formula & space group & theory & remark & spin moment at the Ho site [Bohr magnetons] & expt. \\
\hline
hcp Ho & P63/mmc & r2SCANh & 4f moments left out & 0.40 & ordered moment 10 μB (hcp, for Ho, neutron diffraction) \\